When Sc₆As₂PSe₃ (C2/m) (uniaxial [100] strain of +2.4%) is calculated with OFR2, the density of states N(E) averaged over approximately EF ± 0.4 eV is 0.409 states/eV per atom, the strain-induced change in total energy is 4.976 meV atom⁻¹ and the uniaxial normal stress (compression negative) is 3.481 GPa.
When NbNiGe (P4/nmm) is calculated with DFT (PBEsol), the density of states N(E) averaged over approximately EF ± 0.4 eV is 0.729 states/eV per atom and the highest zone-center phonon frequency of the computed cell is 310.1 cm-1.
We ran PBEsol+D3(BJ) on CuSn (P2/m) and found that its density of states N(E) averaged over approximately EF ± 0.4 eV is 0.385 states/eV per atom.
When GaBiS2 (P2/c) is calculated with r2SCAN+rVV10, the density of states N(E) averaged over approximately EF ± 0.4 eV is 0.110 states/eV per atom.
When CuRh₃Al₄ (Im3̄m) is calculated with HSE06 hybrid DFT, the density of states N(E) averaged over approximately EF ± 0.4 eV is 0.341 states/eV per atom and the highest zone-center phonon frequency of the computed cell is 331.3 cm-1.
When TaW₂Mo (Immm) is calculated with HSE06 hybrid DFT, the density of states N(E) averaged over approximately EF ± 0.4 eV is 0.344 states/eV per atom.
When Au₄Al (I4/m) is calculated with optPBE-vdW, the density of states N(E) averaged over approximately EF ± 0.4 eV is 0.296 states/eV per atom.
We ran SCAN+rVV10 on Tl₃In₅S₄ (P3m1) and found that its density of states N(E) averaged over approximately EF ± 0.4 eV is 0.198 states/eV per atom and its formation energy referenced to the P3̄m1 phases of In₂S and Tl₂S is -10.97 meV atom⁻¹.